First-principles data

formula & symmetry & functional & heat of formation [eV atom⁻¹] \\
\hline
InMnF$_6$ & #2 & r²SCAN+U & -2.78 \\
C$_{15}$H$_{14}$N$_2$O$_2$S & #2 & r²SCAN+rVV10 & -0.13 \\
SnIn$_3$Cu$_8$ & #160 & r2SCAN & -0.01 \\
ReTl$_6$Cl$_{12}$ & #148 & r²SCAN+rVV10 & -1.02 \\
W$_6$VTa$_3$ & #11 & r2SCAN & -0.08 \\
AlZn$_7$Ag$_4$ & #8 & r2SCAN & 0.01 \\
AuLaSrTeSe$_2$ & #63 & r²SCAN+rVV10 & -1.64 \\
Hf2VRu5B2 & P4/mbm & r2SCAN & -0.72 \\
Ag4SiTe5 & I4 & r²SCAN+rVV10 & -0.02 \\
Al$_6$VTi & #123 & r2SCAN & -0.38 \\
RuTl$_2$Na$_3$O$_6$ & #12 & r2SCAN & -1.27 \\
Sr$_6$Si$_2$NH & #14 & r²SCAN+rVV10 & -0.63 \\
Rb2Co(SeO4)2·6H2O & P21/c & r²SCAN+U & -1.22 \\
Mg$_2$K$_3$SbO$_6$ & #12 & r2SCAN & -2.13 \\
PbAs$_2$F$_{12}$ & #115 & r²SCAN+rVV10 & -2.39 \\
CsCaCuBr4 & P21/m & r²SCAN+rVV10 & -1.68 \\
Pt$_5$MoV$_4$ & #123 & r2SCAN & -0.57 \\
InIr$_2$Sr$_2$ & #71 & r2SCAN & -0.43 \\
AgCoMnCl6 & P-31c & r²SCAN+U & -1.05 \\
PuBi$_2$O$_4$Te & #123 & r2SCAN & -1.91 \\
SrAg(CO3)2 & C2/c & r2SCAN & -1.62 \\
ordered BaHf$_{0.5}$Ti$_{0.5}$S$_3$ & #225 & r2SCAN & -2.00 \\
V$_4$O$_7$F$_5$ & #1 & r²SCAN+U & -2.53 \\
GaFePt$_2$ & #123 & r2SCAN & -0.46 \\